First-principles data

perovskite KMgF3 (Pm-3m)
functional: an estimate of Eu²⁺'s light (r2SCAN+U ΔSCF and a learned potential's force constants)
estimated Eu²⁺ emission bandwidth at 300 K: 137 meV